Relaxed structures from a DFT study of Al(CH3CH(CH2)CH3)3 adsorbed on Al/Sc-terminated Al3Sc(111) precovered with 2.0 (MeCp) per nm²

They can include metastable forms and reference structures, such as a clean host or a free molecule. Learned potentials proposed many of the starting structures, and made any amorphous part.

A slab (Al85C36H55Sc28), relaxed in rev-vdW-DF2 with the first 56 atoms held:
204
Lattice="15.3199 0 0 -7.66 13.2674 0 0 0 30" pbc="T T F"
Sc 0 0 6
Al 7.66 0 6
Al 2.736 0.948 6
Al 10.396 0.948 6
Sc 5.471 1.895 6
Al 13.131 1.895 6
Al 0.547 2.843 6
Al 8.207 2.843 6
Al 3.283 3.791 6
Sc 10.943 3.791 6
Al -1.641 4.738 6
Al 6.019 4.738 6
Sc 1.094 5.686 6
Al 8.754 5.686 6
Al -3.83 6.634 6
Al 3.83 6.634 6
Al -1.094 7.581 6
Sc 6.566 7.581 6
Al 1.641 8.529 6
Al 9.301 8.529 6
Sc -3.283 9.477 6
Al 4.377 9.477 6
Al -0.547 10.424 6
Al 7.113 10.424 6
Al -5.471 11.372 6
Sc 2.189 11.372 6
Al -2.736 12.32 6
Al 4.924 12.32 6
Al 6.019 0.316 8.364
Al 13.678 0.316 8.364
Al 1.094 1.264 8.364
Sc 8.754 1.264 8.364
Al 3.83 2.211 8.364
Al 11.49 2.211 8.364
Sc -1.094 3.159 8.364
Al 6.566 3.159 8.364
Al 1.641 4.107 8.364
Al 9.301 4.107 8.364
Sc 4.377 5.054 8.364
Al 12.037 5.054 8.364
Al -0.547 6.002 8.364
Al 7.113 6.002 8.364
Al 2.189 6.95 8.364
Sc 9.848 6.95 8.364
Al -2.736 7.897 8.364
Al 4.924 7.897 8.364
Sc 0 8.845 8.364
Al 7.66 8.845 8.364
Al -4.924 9.793 8.364
Al 2.736 9.793 8.364
Al -2.189 10.74 8.364
Sc 5.471 10.74 8.364
Al 0.547 11.688 8.364
Al 8.207 11.688 8.364
Sc -4.377 12.636 8.364
Al 3.283 12.636 8.364
Sc 12.015 0.627 10.716
Sc 2.188 2.529 10.72
Al 9.809 2.51 10.748
Sc 7.668 4.434 10.702
Al 10.406 5.398 10.739
Sc -2.175 6.314 10.73
Sc 3.287 8.198 10.691
Sc 8.742 10.113 10.707
Sc -1.11 11.993 10.713
Al 6.547 11.996 10.734
Al 4.383 0.661 10.8
Al -0.562 1.607 10.763
Al 7.09 1.587 10.838
Al 4.927 3.476 10.827
Al 12.618 3.463 10.763
Al -0.021 4.391 10.833
Al 2.75 5.375 10.777
Al 5.481 6.334 10.819
Al 0.565 7.278 10.773
Al 8.219 7.275 10.826
Al -4.339 8.23 10.767
Al -1.627 9.158 10.828
Al 6.016 9.151 10.818
Al 1.144 10.119 10.792
Al -3.835 11.043 10.814
Al 3.827 11.046 10.828
Al -5.983 12.942 10.759
Al 1.621 12.938 10.849
Al 9.457 8.534 13.027
Al -0.386 10.415 13.046
Sc 15.305 0.016 13.103
Al 7.625 0.058 13.138
Al 2.668 0.877 13.096
Al 10.329 1.059 13.081
Sc 10.952 3.793 13.082
Al 3.254 3.899 13.087
Al 5.971 4.777 13.083
Al 8.858 5.666 13.082
Al 11.445 6.614 13.136
Al -0.991 7.577 13.066
Al 4.406 9.49 13.106
Al 7.068 10.517 13.098
Al 5.003 12.295 13.083
Al -2.819 12.392 13.051
Al 13.13 1.92 13.161
Al 8.227 2.841 13.176
Al -1.646 4.729 13.248
Al 3.844 6.624 13.172
Al 1.649 8.549 13.187
Al -5.487 11.403 13.158
Al 0.528 2.84 13.269
Sc 1.084 5.683 13.25
Sc 6.679 7.605 13.545
Sc -3.175 9.528 13.551
Sc 5.391 1.953 13.67
Sc 2.271 11.473 13.711
H 14.489 0.631 15.225
C -1.58 9.815 15.449
H -0.507 9.984 15.404
H 1.708 5.177 15.519
C 7.963 8.512 15.524
H 8.767 9.24 15.461
H 9.653 0.808 15.642
C 3.907 2.441 15.645
H 2.872 2.773 15.564
H 10.503 4.069 15.601
H 0.516 6.514 15.625
H 9.054 6.555 15.578
C 8.111 7.099 15.597
C -2.199 8.542 15.626
H 4.466 13.014 15.604
H 11.828 2.849 15.731
H -1.688 7.584 15.671
C -2.567 10.814 15.683
C 3.536 12.451 15.676
H -7.119 12.815 15.739
C 2.23 13.015 15.703
H 3.694 0.225 15.817
C 4.341 1.098 15.801
C 5.037 3.288 15.815
H 4.992 4.374 15.842
H -2.977 5.787 15.781
C 6.593 8.819 15.763
H -2.376 11.88 15.762
H 7.981 3.692 15.915
C 6.833 6.546 15.863
H 3.785 8.12 15.944
H 6.195 9.825 15.876
H -5.555 11.439 15.918
Al -0.752 4.322 16.012
C 5.889 7.603 15.98
C -3.557 8.772 15.98
C -3.783 10.171 16.047
C 3.412 11.067 15.978
C 1.315 11.973 16.02
C 15.099 0.267 16.084
C 5.739 1.129 16.053
C 6.172 2.482 16.09
H 6.633 5.498 16.055
C 0.846 5.569 16.119
H 1.402 8.685 16.102
H 4.236 10.374 16.119
H 1.216 1.833 16.175
C 2.047 10.772 16.229
H 0.249 12.091 16.203
H 6.376 0.28 16.289
C 11.107 3.453 16.307
H 4.122 6.424 16.324
H -4.274 8.002 16.259
C 4.485 7.452 16.467
C 7.512 2.943 16.573
C -2.466 5.249 16.603
H 8.205 2.095 16.652
C -4.963 10.867 16.654
H 6.733 12.988 16.734
C 0.393 1.462 16.815
H 10.406 2.762 16.8
C 1.519 9.505 16.833
H 13.653 2.117 17.007
C -0.659 2.573 17.009
H -5.637 10.155 17.15
C 11.81 4.372 17.307
H -2.129 6.036 17.305
H 0.541 9.672 17.305
H 10.223 5.868 17.378
H 2.136 6.787 17.352
H -4.618 11.583 17.417
H 3.024 4.453 17.466
C 1.429 5.954 17.501
H 4.425 7.677 17.547
H 7.424 3.393 17.577
H 2.205 9.147 17.614
H 1.755 0.191 17.97
H -0.56 2.992 18.034
H 12.317 3.725 18.047
H -0.243 7.27 18.032
C 1.012 0.988 18.134
C 2.215 4.802 18.126
C 10.774 5.208 18.069
H 1.557 3.944 18.326
C 0.356 6.457 18.471
H 10.034 4.572 18.584
H 1.518 1.811 18.66
H 0.229 0.592 18.803
H -0.335 5.647 18.757
H 11.259 5.847 18.823
H 2.669 5.107 19.083
H 0.818 6.838 19.395

A slab (Al85C36H55Sc28), relaxed in rev-vdW-DF2 with the first 56 atoms held:
204
Lattice="15.3199 0 0 -7.66 13.2674 0 0 0 30" pbc="T T F"
Sc 0 0 6
Al 7.66 0 6
Al 2.736 0.948 6
Al 10.396 0.948 6
Sc 5.471 1.895 6
Al 13.131 1.895 6
Al 0.547 2.843 6
Al 8.207 2.843 6
Al 3.283 3.791 6
Sc 10.943 3.791 6
Al -1.641 4.738 6
Al 6.019 4.738 6
Sc 1.094 5.686 6
Al 8.754 5.686 6
Al -3.83 6.634 6
Al 3.83 6.634 6
Al -1.094 7.581 6
Sc 6.566 7.581 6
Al 1.641 8.529 6
Al 9.301 8.529 6
Sc -3.283 9.477 6
Al 4.377 9.477 6
Al -0.547 10.424 6
Al 7.113 10.424 6
Al -5.471 11.372 6
Sc 2.189 11.372 6
Al -2.736 12.32 6
Al 4.924 12.32 6
Al 6.019 0.316 8.364
Al 13.678 0.316 8.364
Al 1.094 1.264 8.364
Sc 8.754 1.264 8.364
Al 3.83 2.211 8.364
Al 11.49 2.211 8.364
Sc -1.094 3.159 8.364
Al 6.566 3.159 8.364
Al 1.641 4.107 8.364
Al 9.301 4.107 8.364
Sc 4.377 5.054 8.364
Al 12.037 5.054 8.364
Al -0.547 6.002 8.364
Al 7.113 6.002 8.364
Al 2.189 6.95 8.364
Sc 9.848 6.95 8.364
Al -2.736 7.897 8.364
Al 4.924 7.897 8.364
Sc 0 8.845 8.364
Al 7.66 8.845 8.364
Al -4.924 9.793 8.364
Al 2.736 9.793 8.364
Al -2.189 10.74 8.364
Sc 5.471 10.74 8.364
Al 0.547 11.688 8.364
Al 8.207 11.688 8.364
Sc -4.377 12.636 8.364
Al 3.283 12.636 8.364
Sc 12.033 0.632 10.712
Sc 2.2 2.534 10.734
Al -0.004 4.405 10.746
Sc 7.657 4.433 10.712
Sc -2.182 6.309 10.705
Al 8.244 7.255 10.747
Sc 3.281 8.221 10.699
Sc 8.756 10.102 10.712
Sc -1.091 12.013 10.715
Al 4.365 0.621 10.78
Al -0.532 1.567 10.807
Al 7.129 1.599 10.776
Al 9.846 2.546 10.821
Al 4.914 3.522 10.82
Al 12.569 3.482 10.803
Al 2.765 5.377 10.764
Al 10.396 5.367 10.818
Al 5.45 6.304 10.752
Al 0.53 7.306 10.763
Al -4.362 8.235 10.801
Al -1.67 9.154 10.8
Al 6.002 9.213 10.757
Al 1.096 10.114 10.822
Al -3.814 11.051 10.826
Al 3.821 11.06 10.823
Al 6.577 12.013 10.833
Al 1.641 12.945 10.825
Al -6.031 12.967 10.799
Al 13.17 1.944 13.039
Al 11.435 6.694 13.047
Al -0.588 10.335 13.048
Al -5.455 11.45 13.031
Al 7.632 0.099 13.105
Al 2.794 0.917 13.131
Al 10.335 0.98 13.083
Al 0.511 2.92 13.104
Al -1.554 4.722 13.088
Sc 1.111 5.703 13.118
Al 8.732 5.753 13.142
Sc 6.561 7.583 13.056
Al 1.59 8.491 13.105
Al 9.251 8.463 13.116
Al 4.435 9.477 13.138
Al 4.939 12.259 13.106
Al -2.756 12.391 13.145
Sc 5.452 1.938 13.209
Al 8.179 2.817 13.15
Al 3.86 6.634 13.167
Al -1.062 7.584 13.165
Al 7.074 10.389 13.15
Al 3.284 3.814 13.256
Al 6.01 4.769 13.282
Sc 15.316 0.002 13.639
Sc 10.947 3.819 13.587
Sc 2.153 11.362 13.571
Sc -3.321 9.497 13.68
H 0.456 5.489 15.545
H 2.163 6.104 15.461
H 6.223 7.667 15.513
H 9.496 9.864 15.638
C 0.82 11.83 15.626
H -0.183 12.252 15.59
H 5.963 1.644 15.655
C 12.268 3.744 15.735
C 11.643 5.016 15.675
H -3.154 5.966 15.655
H 0.438 9.621 15.746
C -4.744 9.756 15.714
C 1.146 10.446 15.718
H -3.958 11.87 15.747
H 9.77 0.376 15.833
C 1.094 0.687 15.784
H 2.049 1.202 15.82
C -0.187 1.297 15.775
H -0.373 2.366 15.794
H 1.642 3.327 15.786
H -1.981 3.57 15.758
C 10.239 4.817 15.817
H 2.866 8.184 15.826
H 5.834 10.589 15.764
C -3.775 10.798 15.776
C 2.028 12.565 15.768
C 14.157 0.269 15.889
H 8.484 1.858 15.939
C 11.251 2.766 15.891
H 7.054 5.325 15.929
H 9.485 5.597 15.91
H -1.276 7.147 15.88
C -4.069 8.525 15.933
C 2.547 10.321 15.926
C 3.086 11.638 15.932
C -6.761 12.557 15.927
H 13.087 0.425 16
C 9.993 3.427 15.974
Al 4.257 3.724 16.004
H 4.473 6.215 16.038
H 10.759 7.563 16.045
C -2.514 10.196 16.019
C 7.172 12.289 16.025
H 11.416 1.705 16.059
C 1.305 5.908 16.133
C -2.692 8.792 16.149
H -5.981 11.828 16.102
H 4.122 11.888 16.138
H 4.342 1.158 16.166
H 7.853 3.481 16.219
H 4.333 9.12 16.156
H -1.588 10.731 16.21
C 5.123 1.927 16.338
C 3.254 9.071 16.347
C 8.704 2.819 16.425
H 7.78 7.628 16.413
H 0.971 6.874 16.537
C 6.712 7.354 16.461
H 7.374 10.216 16.549
C 6.59 10.981 16.461
C 2.312 3.656 16.6
C 5.013 5.473 16.661
C 6.5 5.862 16.726
C -1.663 7.829 16.657
H -0.801 8.37 17.074
C 1.693 4.912 17.224
H 7.06 0.137 17.347
H 2.295 2.837 17.343
H 6.236 7.962 17.25
H 3.116 8.904 17.43
H 8.739 2.641 17.514
H -0.323 4.115 17.489
H -2.08 7.202 17.462
H 6.114 11.084 17.452
H 4.578 5.601 17.674
C 5.645 1.743 17.786
H -2.222 12.842 17.829
H 2.435 5.41 17.878
C 6.212 0.339 18.016
H 6.466 2.463 17.951
C 0.468 4.591 18.092
C 7.119 5.495 18.077
H 8.204 5.688 18.099
H 6.957 4.436 18.324
H 0.042 5.502 18.545
H 3.688 1.387 18.683
C 4.563 2.044 18.827
H 4.212 3.087 18.772
H 0.73 3.896 18.903
H 6.655 6.095 18.878
H 6.568 0.211 19.052
H 4.944 1.876 19.846

A slab (Al85C36H55Sc28), relaxed in rev-vdW-DF2 with the first 56 atoms held:
204
Lattice="15.3199 0 0 -7.66 13.2674 0 0 0 30" pbc="T T F"
Sc 0 0 6
Al 7.66 0 6
Al 2.736 0.948 6
Al 10.396 0.948 6
Sc 5.471 1.895 6
Al 13.131 1.895 6
Al 0.547 2.843 6
Al 8.207 2.843 6
Al 3.283 3.791 6
Sc 10.943 3.791 6
Al -1.641 4.738 6
Al 6.019 4.738 6
Sc 1.094 5.686 6
Al 8.754 5.686 6
Al -3.83 6.634 6
Al 3.83 6.634 6
Al -1.094 7.581 6
Sc 6.566 7.581 6
Al 1.641 8.529 6
Al 9.301 8.529 6
Sc -3.283 9.477 6
Al 4.377 9.477 6
Al -0.547 10.424 6
Al 7.113 10.424 6
Al -5.471 11.372 6
Sc 2.189 11.372 6
Al -2.736 12.32 6
Al 4.924 12.32 6
Al 6.019 0.316 8.364
Al 13.678 0.316 8.364
Al 1.094 1.264 8.364
Sc 8.754 1.264 8.364
Al 3.83 2.211 8.364
Al 11.49 2.211 8.364
Sc -1.094 3.159 8.364
Al 6.566 3.159 8.364
Al 1.641 4.107 8.364
Al 9.301 4.107 8.364
Sc 4.377 5.054 8.364
Al 12.037 5.054 8.364
Al -0.547 6.002 8.364
Al 7.113 6.002 8.364
Al 2.189 6.95 8.364
Sc 9.848 6.95 8.364
Al -2.736 7.897 8.364
Al 4.924 7.897 8.364
Sc 0 8.845 8.364
Al 7.66 8.845 8.364
Al -4.924 9.793 8.364
Al 2.736 9.793 8.364
Al -2.189 10.74 8.364
Sc 5.471 10.74 8.364
Al 0.547 11.688 8.364
Al 8.207 11.688 8.364
Sc -4.377 12.636 8.364
Al 3.283 12.636 8.364
Sc 12.048 0.632 10.698
Al -0.563 1.627 10.747
Sc 2.187 2.526 10.698
Sc 7.665 4.437 10.708
Sc -2.193 6.308 10.696
Al 5.468 6.307 10.745
Sc 8.761 10.113 10.731
Sc -1.077 12.022 10.705
Al -5.982 12.959 10.733
Al 1.665 12.972 10.747
Al 4.39 0.652 10.819
Al 7.125 1.597 10.822
Al 9.873 2.539 10.818
Al 4.948 3.458 10.797
Al 12.585 3.474 10.832
Al 0.035 4.444 10.787
Al 2.746 5.369 10.83
Al 10.4 5.359 10.836
Al 8.237 7.264 10.756
Al -4.359 8.242 10.806
Sc 3.274 8.219 10.755
Al 6.004 9.203 10.798
Al 1.058 10.09 10.778
Al -3.817 11.032 10.786
Al 3.869 11.05 10.8
Al 6.548 11.983 10.756
Al 0.531 7.266 10.854
Al -1.653 9.168 10.867
Sc -0.006 0.013 13.047
Al -1.521 4.713 13.048
Al -2.801 12.284 13.014
Al 2.708 0.927 13.142
Al 13.202 1.885 13.131
Al 0.508 2.819 13.13
Al 8.292 2.823 13.08
Al 3.387 3.77 13.07
Al 3.942 6.609 13.077
Al -3.871 6.709 13.051
Sc 6.554 7.599 13.113
Al 9.234 8.454 13.118
Al 1.561 8.621 13.116
Sc 2.192 11.371 13.135
Al -5.495 11.503 13.082
Al 0.125 13.26 13.052
Al 10.387 0.934 13.158
Al 5.999 4.774 13.152
Al 8.738 5.745 13.164
Al -1.139 7.633 13.179
Al -0.576 10.414 13.226
Al 7.09 10.449 13.225
Al 4.936 12.316 13.221
Al 4.366 9.489 13.351
Sc 5.542 1.833 13.586
Sc 11.008 3.827 13.625
Sc 1.191 5.69 13.575
Sc -3.429 9.521 13.754
H 3.277 7.313 15.534
H 2.665 11.772 15.502
H -1.087 12.658 15.489
H 15 0.286 15.586
C 6.168 0.399 15.575
C 11.871 5.039 15.646
H -2.858 5.95 15.559
C 2.46 6.591 15.56
H 9.141 9.139 15.6
H -5.155 11.623 15.621
C 6.948 1.582 15.704
H 8.035 1.606 15.713
H 3.546 4.65 15.689
C 2.596 5.179 15.672
C -5.119 9.385 15.664
C -4.576 10.703 15.677
H 3.955 0.084 15.806
C 4.804 0.76 15.757
H 1.647 2.472 15.832
H -1.867 3.457 15.769
C 12.399 3.722 15.759
H 7.355 4.426 15.833
C 10.461 4.955 15.817
C 1.088 6.906 15.757
H 0.678 7.907 15.828
H 1.191 10.767 15.811
H 9.761 5.787 15.863
H 7.838 11.109 15.858
H 5.445 12.172 15.949
H 12.319 0.9 15.957
C 4.753 2.157 15.98
C 6.079 2.675 15.965
C 11.329 2.822 16.005
C 10.134 3.591 16.018
C 1.322 4.616 15.952
C 0.388 5.69 15.975
H 5.711 7.181 16.015
H 7.087 8.296 16.041
C -4.074 8.486 16.009
C -3.201 10.6 16.024
H 10.562 0.814 16.219
H 3.858 2.717 16.233
H -0.665 5.59 16.227
H -4.191 7.422 16.179
H -2.524 11.423 16.223
C 1.862 11.535 16.237
H 0.017 2.932 16.34
H 9.148 3.21 16.261
H 5.681 4.775 16.275
C -2.895 9.234 16.253
C 11.465 1.399 16.441
C 1.075 3.213 16.413
C 6.492 4.043 16.399
Al 4.995 9.721 16.362
H 1.271 12.452 16.388
H 1.216 0.034 16.483
C 6.119 8.07 16.539
H -0.761 9.305 16.51
C -7.535 13.141 16.517
H -1.461 7.667 16.629
C 5.883 11.484 16.701
C 7.406 11.671 16.713
C -1.629 8.727 16.859
H 2.521 8.946 16.988
H -0.282 0.49 17.339
C 3.237 9.713 17.331
H 11.633 1.35 17.532
H 1.372 3.108 17.472
H 6.769 4.034 17.468
C 2.491 11.037 17.539
H 7.835 6.133 17.621
H 5.479 11.845 17.671
H 8.566 7.728 17.905
H 3.212 11.807 17.876
C 6.383 7.709 18.025
H -1.669 8.824 17.958
C 8.041 11.138 17.999
H -6.19 11.297 18.01
H 5.239 5.852 18.115
H 7.861 10.061 18.124
C 7.755 7.052 18.222
H 3.576 9.356 18.328
H 0.663 10.158 18.339
H 4.274 7.298 18.456
C 5.262 6.838 18.602
H 6.394 8.645 18.621
C 1.407 10.922 18.62
H 0.875 11.876 18.77
H 7.613 11.653 18.876
H 7.931 6.785 19.277
H 1.845 10.619 19.583
H 5.404 6.675 19.681

A slab (Al85C36H55Sc28), relaxed in rev-vdW-DF2 with the first 56 atoms held:
204
Lattice="15.3199 0 0 -7.66 13.2674 0 0 0 30" pbc="T T F"
Sc 0 0 6
Al 7.66 0 6
Al 2.736 0.948 6
Al 10.396 0.948 6
Sc 5.471 1.895 6
Al 13.131 1.895 6
Al 0.547 2.843 6
Al 8.207 2.843 6
Al 3.283 3.791 6
Sc 10.943 3.791 6
Al -1.641 4.738 6
Al 6.019 4.738 6
Sc 1.094 5.686 6
Al 8.754 5.686 6
Al -3.83 6.634 6
Al 3.83 6.634 6
Al -1.094 7.581 6
Sc 6.566 7.581 6
Al 1.641 8.529 6
Al 9.301 8.529 6
Sc -3.283 9.477 6
Al 4.377 9.477 6
Al -0.547 10.424 6
Al 7.113 10.424 6
Al -5.471 11.372 6
Sc 2.189 11.372 6
Al -2.736 12.32 6
Al 4.924 12.32 6
Al 6.019 0.316 8.364
Al 13.678 0.316 8.364
Al 1.094 1.264 8.364
Sc 8.754 1.264 8.364
Al 3.83 2.211 8.364
Al 11.49 2.211 8.364
Sc -1.094 3.159 8.364
Al 6.566 3.159 8.364
Al 1.641 4.107 8.364
Al 9.301 4.107 8.364
Sc 4.377 5.054 8.364
Al 12.037 5.054 8.364
Al -0.547 6.002 8.364
Al 7.113 6.002 8.364
Al 2.189 6.95 8.364
Sc 9.848 6.95 8.364
Al -2.736 7.897 8.364
Al 4.924 7.897 8.364
Sc 0 8.845 8.364
Al 7.66 8.845 8.364
Al -4.924 9.793 8.364
Al 2.736 9.793 8.364
Al -2.189 10.74 8.364
Sc 5.471 10.74 8.364
Al 0.547 11.688 8.364
Al 8.207 11.688 8.364
Sc -4.377 12.636 8.364
Al 3.283 12.636 8.364
Sc 12.042 0.643 10.692
Sc 2.196 2.53 10.713
Sc 7.676 4.422 10.699
Sc -2.178 6.314 10.695
Sc 3.289 8.201 10.719
Sc 8.746 10.118 10.711
Sc -1.083 12.005 10.719
Al 6.537 12.009 10.733
Al 4.362 0.627 10.812
Al -0.551 1.62 10.752
Al 7.107 1.593 10.772
Al 9.859 2.536 10.825
Al 4.915 3.509 10.838
Al 12.582 3.48 10.826
Al -0.006 4.401 10.765
Al 2.767 5.356 10.771
Al 10.407 5.369 10.816
Al 5.49 6.323 10.834
Al 0.539 7.303 10.779
Al 8.187 7.275 10.777
Al -4.352 8.238 10.788
Al -1.663 9.155 10.799
Al 6.014 9.166 10.82
Al 1.111 10.108 10.843
Al -3.818 11.05 10.844
Al 3.797 11.085 10.781
Al -5.98 12.961 10.757
Al 1.648 12.95 10.823
Al -3.857 6.686 13.045
Al 9.342 8.471 13.023
Al 4.338 9.61 13.028
Al 7.085 10.556 13.048
Sc 0 0.032 13.081
Al 7.653 0.097 13.087
Al 10.367 0.961 13.077
Al 13.189 1.907 13.139
Al 8.187 2.802 13.119
Al -1.568 4.715 13.132
Sc 1.109 5.664 13.13
Al 8.748 5.778 13.057
Al 3.811 6.546 13.144
Al -0.58 10.321 13.051
Al -5.494 11.477 13.114
Al -2.774 12.364 13.124
Al 0.541 2.846 13.171
Al 6.019 4.752 13.185
Al -1.044 7.566 13.17
Al 1.618 8.473 13.166
Al 4.948 12.324 13.154
Al 2.723 0.965 13.261
Sc 5.455 1.906 13.309
Al 3.285 3.784 13.302
Sc 10.948 3.812 13.584
Sc 6.542 7.696 13.55
Sc -3.306 9.49 13.717
Sc 2.113 11.403 13.654
H 0.086 0.812 15.308
H 5.358 0.866 15.343
H 4.89 9.8 15.437
H 6.053 2.526 15.478
C 5.608 8.989 15.502
H 0.99 4.529 15.57
C 7.02 9.16 15.556
H 7.536 10.12 15.562
C 0.653 11.831 15.649
H -0.373 12.185 15.559
C 10.12 4.856 15.7
H 9.451 5.711 15.682
H 1.579 6.238 15.661
H 0.46 9.593 15.733
H 8.714 3.113 15.819
C 9.734 3.49 15.764
C 11.539 4.916 15.784
H -1.379 6.965 15.822
C 5.32 7.624 15.773
C -4.663 9.779 15.793
H -5.731 9.966 15.76
C 1.085 10.481 15.758
C -3.652 10.773 15.833
H -3.812 11.846 15.817
H 7.577 12.323 15.754
H 9.404 0.479 15.917
C 10.923 2.718 15.891
C 12.037 3.594 15.944
H -1.133 3.847 15.918
H -3.179 5.816 15.855
H 4.327 7.199 15.905
C 7.59 7.899 15.877
C 1.787 12.664 15.85
H 4.688 13.109 15.946
C 5.396 1.779 15.997
Al 3.515 2.566 16.033
H 6.206 4.801 16.012
C 6.549 6.948 16.028
C -4.033 8.514 15.966
C -2.41 10.118 16.031
C 2.479 10.494 16.02
H -5.407 12.914 15.963
C 0.183 0.061 16.126
H 10.986 1.647 16.055
H 13.644 2.172 16.13
H 3.901 5.171 16.082
H 10.779 7.56 16.069
H 8.639 7.718 16.095
C -2.639 8.722 16.141
C 2.921 11.846 16.101
C 1.173 5.384 16.249
H 3.072 9.611 16.245
H -1.46 10.605 16.217
C 13.415 3.217 16.381
C 6.697 5.582 16.613
C -1.63 7.712 16.595
C 4.253 12.329 16.594
C 1.59 0.112 16.716
H 7.753 5.312 16.731
H 0.206 5.703 16.663
H 4.988 11.515 16.661
C 3.471 4.443 16.79
H 14.747 0.349 16.876
H 7.142 0.884 16.906
H 1.143 2.235 16.904
H -0.688 8.199 16.884
C 2.028 1.572 16.959
C 6.182 1.321 17.251
C 2.158 5.002 17.354
H -2.495 12.651 17.376
H -1.816 3.326 17.477
H -2.001 7.164 17.478
H 4.202 4.378 17.621
H 6.234 5.554 17.612
H 4.148 12.758 17.605
H 7.145 3.236 17.692
H 2.852 7.046 17.701
H -6.35 11.486 17.787
C 5.437 0.231 18.02
H 2.379 1.683 18.008
H 1.671 4.222 17.97
C -6.018 12.52 17.983
C 6.536 2.472 18.193
C 2.391 6.217 18.265
H -4.999 12.468 18.394
H 4.508 0.632 18.457
H 5.628 2.961 18.583
H 1.446 6.589 18.695
H -6.675 12.946 18.759
H -1.605 13.108 18.844
H 7.111 2.099 19.054
H 3.068 5.965 19.096
